According to r²SCAN with semicore states, a Ga atom (bonded to 5 O at 1.84 to 2.13 Å) in InGaZnO4 (amorphous, low density, 5.24 g/cm³) (quenched, defect-free, sample ID 2) (remark: such values missed their lab check; a learned potential made the glass) has a quadrupole coupling C_Q of ⁷¹Ga of -21.3 MHz.